Simulation summary

Q: What does PBEsol give for one adsorbed Ir atom at a B-type step (triangular microfacet) of Ir(111) with an alternating Ir–Sn step edge (remark: the same calculation in r2SCAN+rVV10 missed its lab check on barriers; the adatom is metastable, as it's lower once it enters or rearranges the surface; the added element's arrangement is assumed)?
A: The Eex for descent of the step (from the upper edge) is 0.401 eV and the ΔEES for the exchange mechanism, ETS(descent) − ETS(terrace) is -0.002 eV.